Simulation summary

Q: What does r²SCAN give for Sc$_{4}$Rh$_{3}$Ir (No. 229)?
A: The calculated density is 8.54 g/cm3, the decomposition energy ΔE$_{d}$ (compound minus competing phases) is 2 meV atom⁻¹, the energy of cohesion is 6.04 eV atom⁻¹ and the total density of states (TDOS) at E$_{F}$ is 0.26 per eV per atom.

Task: estimate the r²SCAN result for the (100) facet of Be$_{2}$Ge$_{3}$O$_{8}$ (No. 12).
Answer: ionisation energy 6.50 eV

Q: What does r²SCAN give for In$_{2}$AsSe (No. 123)?
A: The calculated density is 6.71 g/cm3, the decomposition energy ΔE$_{d}$ (compound minus competing phases) is 122 meV atom⁻¹, the energy of cohesion is 2.96 eV atom⁻¹ and the total density of states (TDOS) at E$_{F}$ is 0.22 per eV per atom.

Task: estimate the r²SCAN result for DyNiSi (No. 62).
Answer: shear modulus 66 GPa and Young's modulus of elasticity 166 GPa

Q: What does HSE give for Mg$_{2}$Be$_{2}$TiN$_{4}$ (No. 166)?
A: The calculated lowest direct bandgap is 2.70 eV.

Q: What does r²SCAN+rVV10, from the Fermi surface give for Lu$_{3}$Se$_{2}$S$_{2}$ (No. 65)?
A: The average Drude plasma frequency is 3.99 eV.

Task: estimate the r²SCAN result for the (100) facet of Fe$_{4}$Pd$_{3}$Au (No. 139).
Answer: surface energy 1.87 J/m²

Q: What does r²SCAN+rVV10 give for the (100) facet of PtSbAs (No. 198)?
A: The ionisation energy is 5.02 eV.

Q: What does r²SCAN give for CaAgTeF (No. 129)?
A: The enthalpy of formation is -2.07 eV atom⁻¹.

Q: What does r²SCAN give for Ag$_{2}$Cd$_{2}$Ga$_{2}$Te$_{3}$Se$_{3}$ (No. 5)?
A: The total magnetic moment per atom is 0.00 μ_B/atom.

Task: estimate the r²SCAN result for tetragonal BaC2 (I4/mmm).
Answer: atomic volume 23.1 Å^3/atom

Q: What does phonons alone in PBEsol, at 300 K give for MoN (P63/mmc)?
A: The electron λ$_{mfp}$(300 K) is 5.3 nm.

Task: estimate the r²SCAN+U result for ZnPt$_{3}$O$_{7}$ (No. 62).
Answer: shear modulus 47 GPa and Young's modulus of elasticity 127 GPa

Q: What does r²SCAN give for Ge$_{3}$Si (No. 115)?
A: The atomic volume is 22.0 Å^3/atom.

Task: estimate the HSE result for Ca2GeO4 (Pbca).
Answer: calculated lowest direct bandgap 5.23 eV

Task: estimate the r²SCAN result for BaTa$_{2}$Si$_{4}$O$_{14}$ (No. 7).
Answer: total magnetic moment per atom 0.00 μ_B/atom